First-principles data

Pt₄SiGe₃ (Pm, #6), silver-for-platinum substitution (site 3 of 4), 25% Ag substitution
functional: DFT (r2SCAN)
density of electronic states g(E) within roughly 0.4 eV on either side of the Fermi level: 0.308 states/eV per atom

HfZrN2 (P4/mmm), under -0.8% of biaxial strain in the (001) plane
functional: DFT (PBE)
density of electronic states g(E) within roughly 0.4 eV on either side of the Fermi level: 0.297 states/eV per atom

CoNi₄Si₁₀ (Immm, #71), silver-for-nickel substitution (site 2 of 2), 1-in-8 replacement
functional: DFT (r2SCAN)
density of electronic states g(E) within roughly 0.4 eV on either side of the Fermi level: 0.233 states/eV per atom

Ti₂CN (P4/mmm, #123), boron-for-carbon substitution, 1-in-8 replacement
functional: vdW-DF2
density of electronic states g(E) within roughly 0.4 eV on either side of the Fermi level: 0.302 states/eV per atom

Ti₂MoNi (Fm3̄m, #225), neutral titanium antisite on the molybdenum site, 32-atom supercell
functional: DFT (LDA)
density of electronic states g(E) within roughly 0.4 eV on either side of the Fermi level: 0.797 states/eV per atom

Hf₂CN (R3̄m, #166), sulfur-for-nitrogen substitution, 1-in-7 replacement
functional: DFT (r2SCAN)
density of electronic states g(E) within roughly 0.4 eV on either side of the Fermi level: 0.228 states/eV per atom

Ta₅NbN₃ (Cm, #8), neutral tantalum self-interstitial, 27-atom supercell
functional: DFT (PBEsol)
density of electronic states g(E) within roughly 0.4 eV on either side of the Fermi level: 0.431 states/eV per atom

Al₂Cu (P3̄m1, #164)
functional: DFT (PBE)
density of electronic states g(E) within roughly 0.4 eV on either side of the Fermi level: 0.271 states/eV per atom